Compound  Space group  Functional  Remark  Result
V5ReRu4  P4/mmm, tetragonal  optB88-vdW  -  DOS within ~0.2 eV of EF 1.529 states/eV per atom
Pd2AgSn  P4/mmm, tetragonal  r2SCAN meta-GGA  doubtful: it relaxed to a cell whose proportions differ from the given one's by over 8%  DOS within ~0.2 eV of EF 0.454 states/eV per atom; mean magnitude of the group velocity on the Fermi surface 5.896 10⁵ m/s